With r2SCAN-D4//ωB97X-D3(BJ), we obtain for the gas-phase proton-transfer reaction SnCl₂ + CH₃SH → Sn(CH₃S)Cl + HCl a reaction enthalpy ΔHr (298 K) of 30.8 kJ mol⁻¹.
Calculations on Y on Al's site next to Zn on Al's site in α-Al2O3 in R-3c (in its lowest form at each charge) with DD-r2SCAN (remark: the supercell may bias an open shell's anisotropy; not checked against measurements) yield a dΔE_f/dε for (001) in-plane biaxial strain (positive in tension), q = +1, εF = 0 at the VBM of -571 meV/%, a rate of change of the formation energy with uniaxial-stress tensile strain along [100], q = +1, Fermi energy at the valence band edge, lowest value over orientations of -244 meV/% and a formation energy change per unit tensile strain under [100] uniaxial stress, highest value over orientations, q = +1, EF at the valence band maximum of -165 meV/%.
Calculations on the band of the symmetric Mo-N stretch of N bonded to two C and two Mo (mixed with the motion of the slab's own bonds; one mode per cell) at the reacting site before the step NMe2* + H* → HNMe2 (earlier: HNMe2 dissociates at a bond to H) on bare Mo(110) surface (A_cell = 1.1 nm²) with r2SCAN+rVV10 (remark: such values missed their lab check in r2SCAN+rVV10) yield a wave number (harmonic) of 320 cm⁻¹ and a harmonic wavenumber ν̃ of the deuterated analogue (D instead of H) of 295 cm⁻¹.
Calculations on a Ga vacancy near the interface of pseudomorphic Al0.5Ga0.5N on GaN(0001) (1.6 Å into the Al0.5Ga0.5N from interface 1, the Ga face, (0001), of GaN against Al0.5Ga0.5N, at a site bonded to 4 N) with hybrid DFT (HSE06) (remark: one site in one model; the defect moves or rebonds away from this site; this method missed its lab check) yield an A_iso(14N) of the atom with the highest spin population, q = +2 of 54.3 MHz.
Calculations on the reaction Rh(C2H4)2(acac)(g) + 1/2 CH3OH(g) → Rh(s) + Hacac(g) + 2 C2H4(g) + 1/2 HCHO(g) (Hacac: acetylacetone (enol), acac: acetylacetonate) with CCSD(T) with measured sublimation enthalpies yield a ΔH(298 K) of reaction of 0.23 eV.
Calculations on an N atom (bonded to 2 C and Hf, and to Hf of the surface) of intact adsorbed Hf(NMe2)4 on aminated m-HfO₂(001) (3.8 μ-NH₂ nm⁻², 3.8 μ-OH nm⁻²) (θ = 0.95 nm⁻²) with HSE06 ΔSCF on r2SCAN+rVV10 geometries (remark: not checked against measurements; the surface is metastable, as it has a lower form; at best metastable, as a reacted form is lower) yield a N 1s binding energy shift relative to N bonded to 2 C and one Hf in gas-phase TDMAH of -1.11 eV.
With DFT (r2SCAN), we obtain for a Zn atom (neighbours O at 1.87, 1.95, 1.97 and 2.04 Å; nearest metal Ga at 2.95 Å; 4.42 Å from the defect) at an O vacancy holding one H (charge 0; as H on metal; the missing O was bonded to 3 Ga; nearest metals Ga at 1.7 Å, Ga at 2.0 Å, Ga at 2.0 Å, Zn at 3.5 Å and Ga at 3.5 Å) in amorphous Ga-Zn-O with Ga:Zn = 2:1 (remark: a learned potential made the glass; this form is never the stable one in HSE06) a s-projected atomic spin population (PAW sphere) of 0.004 electrons, a spin-up minus spin-down p occupancy of the atom's PAW sphere of 0.003 electrons and a nd↑ − nd↓ in the atom's PAW sphere of 0.001 electrons.
With harmonic transition-state theory on rev-vdW-DF2, we obtain for the reaction H2O* + O* → 2 OH* on Hf/N-terminated HfN(100) (remark: this method missed its lab check on barriers) a lg(kf/s⁻¹) at 200 °C, site-normalised, unit coverages of 9.7, a lg(kf/s⁻¹) at 300 °C, site-normalised, unit coverages of 10.1, a lg(kf/s⁻¹) at 400 °C, site-normalised, unit coverages of 10.5 and a log10 of the reverse rate constant in s⁻¹ at 300 °C, per site at unit coverages of -4.3.
Calculations on Zr on In's site next to interstitial O in bixbyite In2O3 in Ia-3 (charge -1, on the In site with 6 O at 2.13 to 2.23 Å, atom: O with 1 Zr at 2.02 Å, 3 In at 2.14 to 2.40 Å and 4 O at 2.47 to 2.59 Å, part of the defect) with DFT (r2SCAN) yield a net Bader charge on O in the ground state of -1.27 e and a defect-induced change in the Bader charge on oxygen of 0.02 e.
With hybrid DFT (HSE06), we obtain for Be on Ga's site in alpha-Ga2O3 in R-3c (remark: the carriers may be the host's own; a charge may not be stable; the host's gap may be too narrow; not checked against measurements) a transition level (+1/+3) above Ev of 0.79 eV and a transition level (+1/+3) below Ec of 3.85 eV.
Calculations on C interstitial at the (111) coherent twin boundary in Ag in Fm3̄m with r2SCAN (VASP) (remark: not checked against measurements) yield a segregation energy for the most stable site in the planar fault, with negative values meaning binding of -0.091 eV.
Calculations on the V_Ti–F complex in TiB₂ in P6/mmm with PBEsol on rescaled r2SCAN geometries (remark: not checked against measurements) yield a log₁₀ cv for 50% F trapping at 100 °C (cv in vacancies per host atom) of -44.5, a log₁₀ cv for 50% F trapping at 400 °C (cv in vacancies per host atom) of -25.2 and a log₁₀ cv for 50% F trapping at 800 °C (cv in vacancies per host atom) of -16.3.